1. B in Pnnm, (001) surface, ending in B over B and 3 B, from the bulk band edges: HSE electron affinity (EA) 2.95 eV
2. BiSb₃Te₆ in R-3m: r2SCAN+rVV10 E_form -0.17 eV/atom
3. GeSb₂Te₄ (GST-124) in Pbam, (100) facet, Sb termination above Te and Te: r2SCAN+rVV10 surface energy σ 0.22 J/m^2
4. AgBi₃O₆ in P2/m, (110) facet, O termination above O and O: r²SCAN E − E_VBM of occupied surface states 0.36 eV, scalar surface stress ½ Tr f (positive if tensile) 0.0 N/m
5. Ba₃Al₂Se₆ in C2/c, (001) facet, Ba termination above Se: r2SCAN+rVV10 change in distance of the outermost Ba atoms from the slab midplane on relaxation -0.76 angstrom
6. Na₄GeO₄ (sodium orthogermanate) in P-1, Al-on-Ge substitution: r2SCAN with HSE06 band edges (remark: further charges may be stable) emission linewidth at 300 K for electron capture by the 0 charge state 0.66 eV
7. Co₂AlSi₂ in P-3m1, (01-11) facet, Si termination above Co: r²SCAN change in distance of the outermost Si atoms from the slab midplane on relaxation -0.32 angstrom
8. Fr3Lu(PO4)2 in P-3m1, Zr on Lu's site: r2SCAN with HSE06 band edges (+/0) donor level above the valence band 4.88 eV, donor ionization energy (+/0) 1.20 eV
9. hcp hafnium metal, isolated Al impurity: r²SCAN (remark: it replaces Hf) heat of solution with respect to the pure elemental solute -0.66 eV, heat of solution ΔH_sol at the solubility limit 0.38 eV, relaxation volume ΔV_rel -7.4 Å³ per solute atom
10. Tm6ReO12 in R-3, (14-50) surface, ending in Tm2O2 (out of Tm6ReO8) over 2 O, Tm4ReO6 (out of Tm6ReO8) and 2 O, from the bulk band edges: HSE (remark: 4f levels left out) electron affinity (EA) 1.55 eV
11. ordered Sn₀.₂₅Ge₀.₇₅O₂ in Immm, O interstitial: r2SCAN with HSE06 band edges emission linewidth at 300 K for electron capture by the +1 charge state 0.68 eV
12. 57R-carborundum, (10-11) facet, SiC termination above SiC, SiC and Si₂C₂: r²SCAN WF 4.76 eV; vs measured: SiC (hexagonal (listed as wurtzite), P63mc): work function 4.4 eV
13. BaCaGeS₄ in P2₁/m, (010) facet, a half layer of S termination above BaCaGeS₂ and 2 S: r2SCAN+rVV10 scalar surface stress ½ Tr f (positive if tensile) 0.1 N/m
14. La₆SiSe₃S₂ in C2/m, (001) facet, La termination above Se, La and Si: r2SCAN+rVV10 WF 2.74 eV
15. skutterudite iridium triphosphide, Se-on-P substitution, Δμ at the growth limit of lowest defect ΔHf: r2SCAN with HSE06 band edges formation energy E_f of the defect with charge +1 for a Fermi level at the top of the valence band 1.23 eV, formation energy E_f of the defect with charge 0 for a Fermi level at the top of the valence band 1.32 eV, formation energy E_f of the defect with charge -1 for a Fermi level at the top of the valence band 1.51 eV
16. Sm in Fm-3m, (110) surface, ending in half a plane of Sm over Sm: r²SCAN scalar surface stress ½ Tr f (positive if tensile) 1.1 N/m
17. HgCd₂S₃ in Cmc2₁, N-on-S substitution, Wyckoff site 8b, x = 0.17, y = 0.34, z = 0.12, growth conditions minimizing the defect formation energy: r2SCAN+rVV10 with HSE06 band edges formation energy E_f of the defect with charge +2 for a Fermi level at the top of the valence band 3.83 eV, formation energy E_f of the defect with charge -1 for a Fermi level at the top of the valence band 4.85 eV
18. low quartz (silicon(IV) oxide), Sn-Na pair (Sn_{Si}–Naᵢ): HSE net magnetic moment of the defect with charge 0 1 μB
19. Ba₄PtTi₂O₁₀ in Cmce, F-on-O substitution, 8f (0, 0.23, 0.35): r2SCAN with HSE06 band edges (+/-) transition level above the valence band 2.53 eV, (+/-) transition level below the conduction band 1.18 eV
20. vacancy-ordered double perovskite cesium hexachlorotellurate(IV) in Fm-3m, (111) facet, CsCl₃ termination above Te, from the bulk band edges: HSE valence band maximum below the vacuum level 6.46 eV
21. NaRhZrO4 in Imma, N on O's site, site 8h at 0 0.05 0.25: HSE (+/0) donor level above the valence band 0.18 eV, donor ionization energy (+/0) 2.90 eV, acceptor ionization energy (0/-) 1.63 eV, (0/-) acceptor level below the conduction band 1.45 eV
22. La₃CuO₆ in P2/m, (012) facet, O termination above O and LaO, from the bulk band edges: r²SCAN valence band maximum below the vacuum level 5.72 eV
23. Rb2AgAs3Se6 in P21/c, N on Se's site, site 4e at 0.22 0.11 0.92, in the growth that favours it most: r2SCAN+rVV10 with HSE06 band edges (remark: further charges may be stable) formation energy E_f of the defect with charge +1 for a Fermi level at the top of the valence band 3.17 eV, formation energy E_f of the defect with charge -1 for a Fermi level at the top of the valence band 3.37 eV
24. perovskite-type LuRh₃B, (110) facet, a half layer of Rh termination above LuRhB: r²SCAN scalar surface stress ½ Tr f (positive if tensile) 2.0 N/m